We ran harmonic transition-state theory on r²SCAN+rVV10//rev-vdW-DF2 on the reaction H2O* + I* → HI* + OH* on Si-terminated Mo5Si3(110) (remark: the same calculation in rev-vdW-DF2 missed its lab check on barriers) and found that its log10(k_f/s⁻¹) at 200 °C, per site at unit coverages is 1.6, its log10(k_f/s⁻¹) at 300 °C, per site at unit coverages is 3.5, its log10(k_f/s⁻¹) at 400 °C, per site at unit coverages is 4.8 and its log10 of the site-normalized backward rate constant in s⁻¹ at unit coverages, 300 °C is 11.6.